{"formula": "tetragonal Pt4AgCu5", "sg": "P4/mmm, #123", "xc": "PBEsol", "bulk modulus [GPa]": 203}
{"formula": "monoclinic ordered Sn0.375Ge0.5625Si0.0625", "sg": "Cm, #8", "case": "neutral vacant tin site (Va_{Sn}) (site 1 of 6), 32-atom cell, from the pure elements", "xc": "MACE-MPA-0 (machine-learned potential)", "remark": "doubtful: a label or description may not fit the structure that was computed", "formation energy [eV]": 0.82}
{"formula": "orthorhombic SrAu2Zn2", "sg": "Cmme, #67", "case": "silver replacing zinc (Ag_{Zn}) (4-fold site), 1 in 12", "xc": "WC", "remark": "doubtful: it includes the strain energy of another functional's geometry", "substitutional energy [eV]": 0.29}
{"formula": "chalcopyrite copper gallium telluride", "case": "under +2% of biaxial strain in the (001) plane", "xc": "vdW-DF-cx", "calculated maximum gap around the Fermi energy [eV]": 0.246, "calculated energy of the lowest unoccupied state relative to the highest occupied state [eV]": 0.246, "experimental value": "unstrained CuGaTe2 (chalcopyrite, I-42d): band gap = 1.23 eV"}
{"formula": "monoclinic Sc3PTe", "sg": "P2_1/m, #11", "case": "(010) surface plane, 7.8 Å film", "xc": "r2SCAN", "DOS within ~0.2 eV of EF [states/eV per atom]": 0.965}
{"formula": "rhombohedral Sc2GeTe", "sg": "R3m, #160", "case": "(11-20) surface plane, 5.9 Å film", "xc": "PBEsol", "average nearest-neighbor distance ⟨dNN⟩ [Å]": 2.668, "slab thickness d between the centres of the outermost atoms [Å]": 4.245, "min. internuclear distance [Å]": 2.574}
{"formula": "orthorhombic TiPtGe2", "sg": "Pmc2_1, #26", "xc": "rev-vdW-DF2", "remark": "doubtful: it includes the strain energy of another functional's geometry", "formation energy from the elements [eV per atom]": -0.46}
{"formula": "tetragonal Ti2Ga3", "sg": "P4/m, #83", "case": "(100) surface plane, 15.5 Å film", "xc": "HSE06", "DOS within ~0.2 eV of EF [states/eV per atom]": 0.405}